DFT results

gaseous InFBr, name: bromofluoroindium by ωB97X-D3(BJ) → Hirshfeld charge on In 0.57 e, Hirshfeld charge on F -0.36 e, Hirshfeld charge on Br -0.21 e, Hirshfeld spin density on In 0.68, Hirshfeld spin density on F 0.10, Hirshfeld spin density on Br 0.21
gas-phase reaction Ru(iPr-amd)2(CO)2 + H2 → RuH(iPr-amd)(CO)2 + HiPr-amd, iPr-amd: N,N'-diisopropylacetamidinato by transition-state theory on PBE0-D3(BJ) (remark: not checked against measurements; oxidative addition wasn't searched) → common logarithm of the pseudo-unimolecular rate constant in s⁻¹ at 200 °C with the co-reactant at 100 Pa -9.2, common logarithm of the pseudo-unimolecular rate constant in s⁻¹ at 300 °C with the co-reactant at 100 Pa -6.8, common logarithm of the pseudo-unimolecular rate constant in s⁻¹ at 400 °C with the co-reactant at 100 Pa -5.1